First-principles data

HSE06 run on PbAl2S4 [I422] finished: volume = 23 Å³ per atom